Computed values

We ran r2SCAN+rVV10 on CsPd2Br5 (C2/c, #15) and found that its density is 5.13 g/cm^3, its energy relative to competing phases is 79 meV atom⁻¹ and its E_coh is 2.90 eV atom⁻¹.

When NbIBr3 (Cm, #8) is calculated with r2SCAN+rVV10, the density is 4.96 g/cm^3, the energy relative to competing phases is 31 meV atom⁻¹ and the E_coh is 3.45 eV atom⁻¹.